Computed values

| Compound | Symmetry | System | Method | Remark | Cell spin magnetic moment [μ_B] |
|---|---|---|---|---|---|
| A15 Mo3Ge | Pm-3n | Co substituting for Mo, 1 in 24 | r2SCAN meta-GGA | doubtful | 2.304 |